Simulation summary

| formula | symmetry | case | functional | remark | result |
|---|---|---|---|---|---|
| 2H-MoS₂ | P6₃/mmc | vacancy-N pair (VS–NS), 2H polytype, at the measured lattice, charge -1, C3v symmetry, local vibrational mode: the highest of 2, 2-fold degenerate | HSE06 | - | harmonic frequency 653 cm⁻¹ |
| Cl_ad on Rh(100) | - | - | detailed balance with unit sticking on rev-vdW-DF2 | this method missed its lab check on binding energies | log10(k_des/s⁻¹) at 200 °C -26.1; log10(k_des/s⁻¹) at 300 °C -19.0; log10(k_des/s⁻¹) at 400 °C -14.1 |
| wet-etch reaction in which HF in water breaks the Si-Si bond of silicon modeled as a Si(OH)₃-SiH(SiH₃)₂ cluster | - | extra explicit waters: 3, etchant: 1 M, mechanism: associative | PBE0-D3(BJ)/SMD//B3LYP-D4 | this method missed its lab check; the change with temperature is unreliable | common logarithm of the transition-state theory (TST) rate per bond per second in 1 molar etchant at 80 °C 2.3 |
| W on Ga's site near the interface of amorphous HfO2 on amorphous InGa3Zn2O8 | - | 0.9 Å into the amorphous InGa3Zn2O8 from interface 2, at a site bonded to 4 O | HSE06 | one site in one model; one charge is only metastable; the glass itself may hold the carrier; includes a wider rearrangement of the stack | ε(+2/+1) − E_VBM, a-InGa₃Zn₂O₈ 3.65 eV; E_CBM(a-InGa₃Zn₂O₈) − ε(+2/+1) -0.79 eV; ε(+2/+1) − E_VBM, a-HfO₂ 3.56 eV; E_CBM(a-HfO₂) − ε(+2/+1) 1.99 eV; ε(+2/0) − E_VBM, a-InGa₃Zn₂O₈ 3.46 eV; E_CBM(a-InGa₃Zn₂O₈) − ε(+2/0) -0.60 eV |
| GaAs | - | Ti in an interstitial position (Tiᵢ), charge +1, spin 3/2, about Td symmetry, nucleus: Ga with 4 As at 2.45 to 2.46 Å, 4.71 Å from the atom with the most spin, mean of 12 alike | HSE06 | - | net spin within the atom's Voronoi cell 0.007 electrons; PAW-sphere s spin population of the atom 0.001 electrons; d-orbital spin population in the atom's PAW sphere 0.002 electrons |
| corundum (Al₂O₃) | - | Hf-Cl pair (HfAl–ClO), charge +1, spin 1/2, about C1 symmetry, nucleus: Al with 5 O at 1.77 to 2.04 Å and 1 Cl at 2.13 Å, 4.06 Å from the atom with the most spin | r²SCAN on HSE06 geometries | the isotropic part lacks core polarization | isotropic hyperfine parameter a for ²⁷Al 55.8 MHz; ²⁷Al dipolar hyperfine coupling b (A∥ = a_iso + 2b) 2.63 MHz |
| Mo2C | Pbcn | Ta migration by the vacancy mechanism, on Mo's site, paired with a vacancy of Mo, axes a < c < b | PBEsol on r²SCAN geometries | not checked against measurements; activation energies built on it missed their lab check | migration energy along [100] 2.76 eV; upper limit on the migration energy for diffusion in all three dimensions 2.88 eV; peak energy of the highest impurity–vacancy exchange step, measured from the most strongly bound impurity–vacancy pair 2.48 eV |
| an S vacancy with added 2 H near the interface of amorphous Al2O3 on monolayer MoS2 | - | 1.5 Å into the monolayer MoS2 from interface 1 | HSE06+D3(BJ) | one site in one model; this method missed its lab check | isotropic hyperfine coupling constant A_iso of the 95Mo nucleus with the most spin density, charge state +1 48.7 MHz |
| interstitial H in amorphous In-Ga-O with an In/Ga atomic ratio of 1/1 | - | model 2 (180 atoms/cell) | DD-PBE0 + transition-state theory with r²SCAN prefactors | a learned potential made the glass; the activation energy is too high, to judge by measurements | log10 D0 (cm²/s), q = +1, 100–400 °C -0.9 |
| a shorted capacitor of polar (Pca21) ZrO2 (111) between Ru(0001) electrodes | - | 6 cation planes thick, hcp Ru strained to fit the film, abrupt single-domain model, polarization counted from cubic fluorite, with 1/2 O removed and 1/2 N added for each outermost cation at its top interface, at the top electrode | RPBE on r²SCAN+rVV10 geometries | the same calculation in r2SCAN+rVV10 missed its lab check; includes any change in the interface's bonding | change in electron Schottky barrier height on polarization reversal (P away from minus toward the electrode) 0.07 eV |
| HfZrO₄ | P1̄ | Pt in an interstitial position (Ptᵢ), ordered phase of the alloy | r²SCAN with HSE06 band edges | a lower state may be missing; such peaks were too low in GaN | peak emission energy Eem for hole capture at charge 0 (if radiative) 1.45 eV |
| interstitial F near the interface of amorphous Al2O3 on amorphous InGaZn4O7 | - | 0.1 Å into the amorphous Al2O3 from interface 1, bonded to 1 Al + 1 Zn at charge +1, bonded to 2 Al at charge -1 | r²SCAN | one site in one model; one charge is only metastable; the glass itself may hold the carrier; includes a wider rearrangement of the stack; involves a charge at which the stack's own anions bond to each other; the defect moves or rebonds away from this site; not converged with the cell's size; the same calculation in HSE06 missed its lab check | ε(+1/0) − E_VBM, a-InGaZn₄O₇ -0.34 eV; ε(+1/-1) − E_VBM, a-InGaZn₄O₇ -0.13 eV |